DFT results

compound & case & theory & remark & quadrupole coupling C_Q of ¹¹⁵In [MHz] \\
\hline
amorphous indium gallium zinc oxide with an atomic ratio of In:Ga:Zn = 10:1:1 & In atom (bonded to 4 O; to 5 O without the defect; 2.25 Å from the defect) at an O vacancy (charge 0; the missing O was bonded to 3 In; nearest metals In at 1.4 Å, In at 2.1 Å, In at 2.2 Å, In at 3.2 Å and In at 3.6 Å) & LAK on r²SCAN geometries & such values missed their lab check, which had only other elements; a learned potential made the glass & -276 \\
amorphous indium gallium zinc oxide with an atomic ratio of In:Ga:Zn = 2:1:1 & In atom (bonded to 5 O at 2.02 to 2.23 Å), undefected host, quenched structure no. 6 & HSE06 on r²SCAN geometries & such values missed their lab check, which had only other elements; a learned potential made the glass & 288 \\
low-density a-InGaZnO$_4$ model with ρ = 5.24 g·cm⁻³ & In atom (bonded to 5 O at 2.09 to 2.20 Å), undefected host, quenched structure no. 5 & HSE06 on r²SCAN geometries & such values missed their lab check, which had only other elements; a learned potential made the glass & -237 \\
a-In-Zn-O (cation ratio In:Zn = 1:3) & In atom (bonded to 6 O at 2.12 to 2.30 Å) (the lower in coupling of 2 such), undefected host, quenched structure no. 3 & r²SCAN with semicore states & such values missed their lab check, which had only other elements; a learned potential made the glass & -74 \\